Computed values

Formula, Case, Theory, Remark, Quadrupole coupling C_Q of ¹⁷O [MHz], Field-gradient asymmetry η
amorphous InGaZnO4 quenched at 270 K/ps, "O atom (bonded to 2 In and 2 Ga; 2.87 Å from the defect) at an O vacancy holding one H (charge +1; as H on metal; the missing O was bonded to 1 In and 2 Zn; nearest metals Zn at 1.8 Å, In at 2.2 Å, Zn at 2.3 Å, In at 2.8 Å and Ga at 3.1 Å)", r2SCAN, such values missed their lab check; a learned potential made the glass; includes a lasting rearrangement of the glass, 3.64, 0.15